We ran DFT (PBE) on HfPt3Si4 [Pm] and found that its volume is 16 Å³/atom.
We ran DFT (r2SCAN) on VNbTaN₃ [Pm, monoclinic] and found that its shortest distance from Nb to its first shell of neighbours is 2.157 Å and its longest distance from Nb to its first shell of neighbours is 2.216 Å.
When Ti5Se4 [I4/m] (+0.75% biaxial strain in the (001) plane) is calculated with DFT (PBE), the volume is 19 Å³/atom.
We ran PET-OMat-S (machine-learned potential) on TaMo2CN2 [Cm] and found that its lowest optical phonon at the zone centre (negative if imaginary) is 194.7 cm⁻¹.